Computed values

DFT (r2SCAN) run on Sc2Hf3Ir3Cu2Sn2Sb3 [P3m1, No. 156], (11-20)-oriented surface finished: surface energy σ = 1.65 J m⁻²
r²SCAN+rVV10 run on BaPb2As2 [R-3m], (0001) surface finished: IP = 3.67 eV
DFT (r2SCAN) run on LiLa2CoO6 [P21/c, No. 14] (remark: the magnetic order is undecided) finished: net spin moment = 0.20 μ_B/atom
DFT (r2SCAN) run on Sc4As3 [I-43d, No. 220] finished: density = 4.91 g cm⁻³, energy relative to the most stable decomposition products = 46 meV per atom, cohesive energy of the solid = 4.89 eV atom⁻¹, electronic DOS g(EF) = 0.64 per eV per atom
DFT (r2SCAN) run on Ba3Sr4Ge13 [P21/m, No. 11] finished: atomic volume = 26.9 Å³ per atom
DFT-PBEsol run on CsTi2OTe2 [P4/mmm, No. 123] finished: net spin moment = 0.00 μ_B/atom
r²SCAN+U+rVV10 run on CoCr3Cl12 [C2/m, No. 12] finished: E_exfol = 13.1 meV Å⁻²
DFT (r2SCAN) run on Ba2Cd(PO4)2 [R-3m, No. 166] finished: atomic volume = 13.6 Å³ per atom
a learned potential, on slabs that it relaxed and DFT didn't run on K3LaIrO6 [R-3c, No. 167] finished: average surface energy of the equilibrium crystal shape from slabs relaxed with a machine-learned potential rather than DFT = 0.54 J m⁻², area fraction of the dominant facet family in the Wulff shape (MLIP-relaxed slabs, no DFT relaxation) = 70 %, Wulff shape flatness (MLIP-relaxed slabs, no DFT relaxation) = 1, elongation of the equilibrium crystal shape from slabs relaxed with a machine-learned potential rather than DFT = 2.71, Wulff shape sphericity (MLIP-relaxed slabs, no DFT relaxation) = 0.83
DFT (r2SCAN) run on GdBe2Ge2 [I4/mmm, No. 139], (116)-oriented surface finished: surface energy σ = 0.79 J m⁻²
DFT (r2SCAN) run on Ca3Pt2 [P4/mbm, No. 127] finished: bulk modulus = 59 GPa
hybrid DFT (HSE06) run on Ba8ZnB6N12 [Fd-3m, No. 227] finished: atomic volume = 17.8 Å³ per atom
DFT-PBEsol run on Pt2AgHg2 [I4/mmm, No. 139] finished: net spin moment = 0.00 μ_B/atom
r²SCAN+rVV10 run on defect chalcopyrite ZnIn2Se4 finished: ΔEf = -0.74 eV atom⁻¹
r²SCAN+rVV10 run on ordered Ba0.5Sr0.5Bi3 [Fm-3m, No. 225], interstitial H atom (remark: in a cell of 8 atoms) finished: binding energy for single-H insertion = -0.74 eV, change in cell volume induced by one extra hydrogen atom = 7.0 Å^3
DFT (r2SCAN) run on Mg10In2O13 [P-1, No. 2] finished: ΔEf = -2.69 eV atom⁻¹
DFT (r2SCAN) run on CuNi40IrTe32 [Pm, No. 6], (001)-oriented surface finished: adsorption energy E_ads of H at the r2SCAN level = 0.20 eV, adsorption energy E_ads of S at the r2SCAN level = 0.19 eV, r2SCAN-calculated ΔΔE_ads(H − S) = 0.01 eV
DFT (r2SCAN) run on Zr4Ta4N11 [C2/m, No. 12] finished: atomic volume = 13.9 Å³ per atom
DFT (r2SCAN) run on KLiRa7Ni7C16 [Pm, No. 6] finished: atomic volume = 22.2 Å³ per atom
r²SCAN+rVV10 run on RbPt3In5Ga [P3m1, No. 156], (0001)-oriented surface, another cut finished: surface energy σ = 0.50 J m⁻²
DFT (r2SCAN) run on NaSr3Hf2Ta3N10 [C2, No. 5], (10-1)-oriented surface finished: surface energy σ = 0.85 J m⁻²
DFT (r2SCAN) run on Sr2PtO4 [Pbca, No. 61] finished: bulk modulus = 133 GPa
HSE06+D3 run on Ca3Sn2GeTe6 [P-3m1] finished: atomic volume = 29.9 Å³ per atom
DFT (r2SCAN) run on tetragonal Nb5Ge3, (101)-oriented surface finished: surface energy σ = 1.94 J m⁻²